formula & symmetry & system & functional & remark & result \\
\hline
Ba$_{2}$CN$_{2}$Cl$_{2}$ & #12 & in the unit cell of Eu$_{2}$CN$_{2}$Cl$_{2}$ & HLE17 & - & directionally averaged hole effective mass (harmonic mean) 4.555 m₀ \\
RbAlSbH & P63mc & - & HLE17 & - & directionally averaged hole effective mass (harmonic mean) 0.300 m₀ \\
Ca$_{3}$GeO$_{5}$ & #215 & - & vdW-DF2 & - & directionally averaged hole effective mass (harmonic mean) 2.226 m₀ \\
C4H16B5NO11 & P1 & +0.75% biaxial strain in the (001) plane & r2SCAN+rVV10 & doubtful & directionally averaged hole effective mass (harmonic mean) 8.123 m₀ \\
ordered Sc$_{0.4}$In$_{0.2}$Ga$_{0.4}$N & #160 & - & DFT-r2SCAN & - & directionally averaged hole effective mass (harmonic mean) 0.506 m₀ \\
arsenic trisulfide & #2 & - & rev-vdW-DF2 & - & directionally averaged hole effective mass (harmonic mean) 1.253 m₀ \\
ordered Cu$_{2}$HfTe$_{2.5}$S$_{0.5}$ & #8 & - & DFT-r2SCAN & - & directionally averaged hole effective mass (harmonic mean) 0.300 m₀ \\
Cd$_{2}$BeSSe$_{2}$ & #8 & - & DFT-PBEsol & - & directionally averaged hole effective mass (harmonic mean) 0.296 m₀; polycrystalline shear modulus in the Voigt-Reuss-Hill approximation 23.71 GPa; aggregate Young's modulus Y (VRH) 63.11 GPa; ν$_{H}$ 0.331; longitudinal sound velocity v$_{l}$ (polycrystalline) 4.260 km s⁻¹ \\
C6Al2Cl10N2S4 & P-1 & +2% uniaxial strain along [001], other dimensions held & r2SCAN+D3(BJ) & doubtful & directionally averaged hole effective mass (harmonic mean) 3.337 m₀ \\
trigonal HfTiSnS6 & P3m1 & - & DFT (LDA) & - & directionally averaged hole effective mass (harmonic mean) 0.837 m₀ \\
Ga$_{2}$Mg$_{3}$O$_{6}$ & #160 & - & DFT-HSE06 & doubtful & directionally averaged hole effective mass (harmonic mean) 2.286 m₀ \\
Bi$_{2}$PbBa$_{2}$ & #36 & - & DFT-r2SCAN & - & directionally averaged hole effective mass (harmonic mean) 0.247 m₀ \\
ZnPbHg4S2Se4 & Cm & - & DFT-PBEsol & - & directionally averaged hole effective mass (harmonic mean) 0.872 m₀ \\
ordered K$_{3}$Zn$_{0.5}$Cd$_{0.5}$H$_{5}$ & #121 & (001) plane strained biaxially by +2% & DFT-r2SCAN & - & directionally averaged hole effective mass (harmonic mean) 2.165 m₀; strain-induced change in total energy 0.993 meV per atom; mean in-plane stress σ$_{∥}$ (positive = tensile) 0.546 GPa \\
Mg3Zn3Se4Te2 & P3m1 & on the lattice of Mg3Cd3Se4Te2 & DFT-PBEsol & - & directionally averaged hole effective mass (harmonic mean) 0.409 m₀; polycrystalline shear modulus in the Voigt-Reuss-Hill approximation 18.02 GPa; aggregate Young's modulus Y (VRH) 45.03 GPa; second-order elastic constant C$_{11}$ 56.14 GPa; second-order elastic constant C$_{12}$ 17.72 GPa \\
CaAg$_{2}$GeS$_{2}$Se$_{2}$ & #42 & - & DFT-r2SCAN & - & directionally averaged hole effective mass (harmonic mean) 0.651 m₀ \\
CuCNS & P63mc & +3.38% shear strain between [0001] and [11-20] & DFT-PBEsol & - & directionally averaged hole effective mass (harmonic mean) 0.721 m₀; strain-induced change in total energy 0.531 meV per atom; shear stress τ 0.307 GPa \\
Hf2Ag2ZnF14 & C2/m & - & DFT-PBEsol & doubtful: the gap is so narrow that the bands may be inverted & directionally averaged hole effective mass (harmonic mean) 1.884 m₀ \\
HfAg$_{2}$Cs$_{2}$S$_{4}$ & #21 & - & DFT (LDA) & - & directionally averaged hole effective mass (harmonic mean) 0.876 m₀ \\
BiInNaCs & #160 & - & optB86b-vdW & - & directionally averaged hole effective mass (harmonic mean) 0.374 m₀ \\
SnCr$_{2}$NiO$_{6}$ & #146 & - & DFT-r2SCAN & doubtful & directionally averaged hole effective mass (harmonic mean) 4.247 m₀ \\
SnHf$_{3}$O$_{8}$ & #115 & - & DFT-r2SCAN & doubtful & directionally averaged hole effective mass (harmonic mean) 1.796 m₀ \\
Cd2Mg5S7 & R3m & - & DFT-r2SCAN & - & directionally averaged hole effective mass (harmonic mean) 0.682 m₀ \\
LiCd2InTe4 & I-42m & - & mTASK & - & directionally averaged hole effective mass (harmonic mean) 0.362 m₀ \\